Computed values

Within LAK on r2SCAN geometries, an O atom (bonded to 3 Ga; 2.81 Å from the defect) at an O vacancy with two H 3.5 and 4.1 Å away (charge 0; as two H on metals; the missing O was bonded to 1 In and 2 Ga; the metals nearest to the vacant site are Ga at 2.0 Å, In at 2.0 Å, Ga at 2.3 Å, In at 3.0 Å and In at 3.5 Å) in amorphous oxide of In and Ga in the atomic ratio 1:2 (remark: such values missed their lab check; a learned potential made the glass) is found to have a ¹⁷O NMR quadrupolar coupling parameter C_Q of 6.03 MHz.
a regular near-interface Si-Si bond in SiO2/Si(001) after Cl addition (model 2) (1.9 Å deep in Si, measured from interface 1) was studied in HSE06 (remark: one site in one model; the defect moves or rebonds away from this site; includes a wider rearrangement of the stack; its rebonding leaves an atom further out short of a bond; this method missed its lab check), where its energy of the +1/0 charge transition level above the valence-band maximum of silicon equals 0.48 eV.
Within LAK on r2SCAN geometries, an In atom (bonded to 5 O; 3.49 Å from the defect) at an O vacancy with one H 4.0 Å away (charge -1; as H on metal; the missing O was bonded to 2 In and 2 Zn; the metals nearest to the vacant site are Ga at 1.6 Å, In at 1.6 Å, Zn at 2.1 Å, Ga at 3.2 Å and Zn at 3.4 Å) in amorphous mixed oxide of indium, gallium and zinc in the atomic proportions 3:1:1 (remark: such values missed their lab check, which had only other elements; a learned potential made the glass; it may ionize in a larger cell; metals trap two of the electrons, and in HSE06 such forms are almost never as stable as charge +1) is found to have a quadrupole coupling constant C_Q of ¹¹⁵In of 182 MHz.
An O atom (bonded to 1 In, 1 Ga and 1 Zn at 1.88 to 2.15 Å) in amorphous mixed oxide of indium, gallium and zinc in the atomic proportions 1:2:1 (pristine, quenched model 7) was studied in LAK on r2SCAN geometries (remark: such values missed their lab check; a learned potential made the glass; the sign means little, as η is near 1), where its ¹⁷O NMR quadrupolar coupling parameter C_Q equals -3.79 MHz.
AlHCl2 on the Al/Cu-terminated η2-CuAl(001) surface, with a the longest and b the shortest cell axis was studied in r2SCAN+rVV10//rev-vdW-DF2 (remark: the same calculation in rev-vdW-DF2 missed its lab check), where its E_ads (negative if bound) equals -2.23 eV and its formation energy E_f with respect to solid aluminum and gaseous HCl and H2 equals -3.91 eV.
Within PBEsol ΔSCF on r2SCAN+rVV10 geometries, a Fe atom (in C5H5FeO3; bonded to 3 C, and to 2 O of the surface) of the adsorbed product of the step O-Fe(C5H5)* + O3 → O-Fe(C5H5O3)* (earlier: FeCp2 binds at O-H and loses Cp as CpH) on SiO2(101) (α-cristobalite, single SiOH: 4.9 nm⁻²) (at a coverage of 0.61/nm²) (remark: not checked against measurements; the product may have lower forms; less sure, as electrons probably drifted into a level that the hole pulls down; about the mean of a spin-split line; less sure for a transition metal in a compound) is found to have a core-level Fe 2p3/2 binding-energy shift (relative to Fe bonded to 10 C in gaseous FeCp2) of 0.79 eV.
Within DD-PBE0 on HSE06 geometries, the complex formed by substitutional sulfur and substitutional aluminum in diamond (carbon) (charge 0, spin 1/2, about Cs symmetry, nucleus: C with 4 C at 1.53 to 1.55 Å, 3.02 Å from the atom with the most spin, mean of 2 alike) is found to have a ¹³C isotropic hyperfine parameter a_iso of 14.8 MHz, an axial component b of the carbon-13 hyperfine tensor (A∥ = a + 2b) of 0.65 MHz and a Voronoi spin population of the atom of 0.005 electrons.
Within HISS, C on Si's site next to interstitial H in zinc-blende SiGe (F-43m) (an ordered alloy, net spin 1 μB at charge 0 and 0 μB at charge -1, in a metastable form at charge -1) (remark: the same atoms are lower as another defect; such values missed their lab check) is found to have a photoluminescence linewidth at 0 K for recombination of a valence-band hole with the defect in charge state -1 of 0.16 eV.
The step along [1-11] on the (110) surface of Mo (Im-3m) (unreconstructed, one layer high) was studied in LDA on rescaled PBEsol geometries (remark: not checked against measurements; not resolved from the numerical error), where its prefactor A of the repulsive energy per unit length A/w² between steps a distance w apart equals 64 meV Å.
Within transition-state theory with Eckart tunneling on PBE0-D3(BJ)//ωB97X-D3(BJ), the homogeneous gas-phase silylation step InF3 + Si2Cl6 → In(SiCl3)F2 + SiCl3F (remark: not checked against measurements) is found to have a log10 k_HPL at 100 °C (k in cm³/molecule/s) of -17.1, a log10 k_HPL at 200 °C (k in cm³/molecule/s) of -16.6, a log10 k_HPL at 300 °C (k in cm³/molecule/s) of -16.2 and a log10 k_HPL at 400 °C (k in cm³/molecule/s) of -16.0.
The complex formed by a native carbon interstitial and a magnesium-for-silicon substitution in 4H-carborundum (energetically preferred configuration in each charge state) was studied in HSE06 (remark: it may have changed its form; not checked against measurements), where its Fermi level above E_V at which the stable charge state changes between 0 and -1, with -2% biaxial strain in the (001) plane equals 2.102 eV.
Within optB86b-vdW on r2SCAN geometries, V migration by the vacancy mechanism in NiAl (Pm-3m) (on Al's site, paired with a vacancy of Al) (remark: not checked against measurements; activation energies built on it missed their lab check) is found to have a migration barrier in all three dimensions of 2.21 eV and a highest saddle-point energy for solute jumps, relative to the most stable solute–vacancy pair of 2.21 eV.
An F atom (bonded to Ir of the surface) of reacted hexafluorobutadiene (split into F (on Ir) and C4F5 (on Ir and O)) on Ir(111) surface with a 1/4 ML (2×2) oxygen overlayer in fcc hollow sites (at a coverage of 0.98/nm²) was studied in RPBE ΔSCF on r2SCAN+rVV10 geometries (remark: not checked against measurements; other products may be lower), where its ΔE_B(F 1s) + Φ(adsorbate-free surface), relative to gaseous C4F6 F bonded to C at 1.31 Å equals -6.95 eV.
A Ga atom (bonded to 4 O at 1.86 to 1.90 Å) in amorphous mixed oxide of indium, gallium and zinc in the atomic proportions 2:3:1 (pristine, quenched model 3) was studied in r2SCAN with semicore states (remark: such values missed their lab check; a learned potential made the glass), where its C_Q(⁷¹Ga) equals -12.8 MHz.
Within HISS, Y on Hf's site next to a vacancy of O in monoclinic HfO2 (P21/c) (on the O site with 3 Hf neighbours at a mean 2.08 Å, net spin 1 μB at charge 0 and 0 μB at charge -1) is found to have a configuration-coordinate difference ΔQ between the q = 0 and q = -1 equilibrium geometries of 2.73 amu^½ Å and a maximum ionic displacement between the 0 and -1 charge states of 0.13 angstrom.
Within DD-RSH-CAM, a gadolinium-for-molybdenum substitution in alpha-molybdenum(IV) telluride (remark: the carriers may be the host's own; this method missed its lab check on levels) is found to have a ZPL of the conduction-band-to-defect transition (initial charge state 0) of 0.76 eV, a relaxation energy for electron capture in charge state 0 of 0.09 eV, a mean phonon energy ħω for electron capture at q = 0 of 17 meV, a lower-bound Huang-Rhys factor for capture of an electron by the defect with charge 0 of 5.2, a classical barrier for nonradiative electron capture in the 0 charge state of 1.28 eV and a luminescence band maximum for radiative capture of an electron by the defect with charge 0 of 0.68 eV.